Calculated properties

According to DFT-r2SCAN, Ni2Pd5Sn in P4/mmm has a formation enthalpy of -0.20 eV/atom. According to DFT-r2SCAN, LaMg3AlN4 in P4_2/m (non-spin-polarized) has a formation enthalpy of -1.20 eV/atom. At the DFT-r2SCAN level, Sr4SnO5 in P-1 shows a formation enthalpy of -2.64 eV/atom. At the r²SCAN+rVV10 level, Sr2SnC3 in P-1 shows a formation enthalpy of -0.40 eV/atom. According to r²SCAN+rVV10, Hf2O3Se in P-1 has a formation enthalpy of -3.21 eV/atom. At the r²SCAN+rVV10 level, Ti2Ni4P3 in Pm shows a formation enthalpy of -0.94 eV/atom. According to r²SCAN+rVV10, Sb4As2Te3 in Cm has a formation enthalpy of -0.06 eV/atom. According to DFT-r2SCAN, rutile HfO2 (non-spin-polarized) has a formation enthalpy of -3.76 eV/atom. In experiments on HfO2 (monoclinic, P21/c), the formation enthalpy is -3.9547 eV/atom (298 K). At the DFT-r2SCAN level, ZrRu2O6 in P2_1/c shows a formation enthalpy of -1.99 eV/atom. At the DFT-r2SCAN level, BaWO3 in Pm-3m shows a formation enthalpy of -2.58 eV/atom. At the DFT-r2SCAN level, TaFeAl2 in Pnma shows a formation enthalpy of -0.33 eV/atom. At the r²SCAN+rVV10 level, NiCu4P2 in Cmcm shows a formation enthalpy of -0.15 eV/atom. At the r²SCAN+rVV10 level, Cd4MnTeSe4 in I-4 shows a formation enthalpy of -0.71 eV/atom. According to DFT-r2SCAN, NiPd2Zn in Fm-3m has a formation enthalpy of -0.28 eV/atom. According to r²SCAN+U, Cu3Si2O7 in P-3m1 has a formation enthalpy of -1.81 eV/atom. At the DFT-r2SCAN level, Sr3Ta3Ni4 in Pbcm shows a formation enthalpy of -0.12 eV/atom. According to HSEsol, layered Cs3Sb2I9 has a formation enthalpy of -0.98 eV/atom. At the DFT-r2SCAN level, YFe2Co2Cu in Amm2 shows a formation enthalpy of -0.04 eV/atom. According to DFT-r2SCAN, Li4Y3BiF16 in P-4 has a formation enthalpy of -3.74 eV/atom. At the r²SCAN+U level, Al3CrO6 in R-3 shows a formation enthalpy of -3.13 eV/atom. According to DFT-r2SCAN, GeW2O6 in P2_1/m has a formation enthalpy of -2.03 eV/atom. At the DFT-r2SCAN level, InMoN2 in C2/m shows a formation enthalpy of -0.22 eV/atom. According to DFT (LDA), Hf2FeRh2Sn2 in P-4m2 has a formation enthalpy of -0.62 eV/atom. According to DFT-r2SCAN, ScW in P4/nmm has a formation enthalpy of 0.06 eV/atom.